Q: What does GFN1-xTB (tight binding) give for BN (F-43m) (at 4 GPa)?
A: The CBM effective mass is 0.93 m0.

Task: estimate the vdW-DF result for AlGa3N4 (P-43m).
Answer: CBM effective mass 0.19 m0

Q: What does DFT-PBEsol give for Cd2SSe (P-4m2) (-1% uniaxial strain along [001])?
A: The CBM effective mass is 0.08 m0.

In experiments on unstrained ZnS (cubic, F-43m), the electron mass is 0.34 m_e.
Q: What does WC give for zinc-blende ZnS (F-43m) (+3% biaxial strain in the (001) plane)?
A: The CBM effective mass is 0.16 m0.

When unstrained SiC (zincblende, F-43m) is measured, the electron mass is 0.31 m_e.
Task: estimate the DFT (LDA) result for 3C-silicon carbide (F-43m, #216) (-1.2% equibiaxial strain in (001)).
Answer: CBM effective mass 0.29 m0

Task: estimate the DFT-r2SCAN result for trigonal lanthanum yttrium oxide (P3m1, #156) (at a pressure of 6 GPa).
Answer: CBM effective mass 0.98 m0

Task: estimate the TPSS result for rhombohedral rubidium dichloroiodide (R-3m, #166) (keeping the CsICl2 lattice).
Answer: CBM effective mass 1.12 m0

Task: estimate the DFT-PBE result for CuAu-ordered AlGaN2 (P-4m2, #115) (+1.6% equibiaxial strain in (001)).
Answer: CBM effective mass 0.25 m0